compound & symmetry & functional & minimum Ta–Se interatomic distance [Å] \\
\hline
Se3 Ta2 & P21/m & r²SCAN & 2.51 \\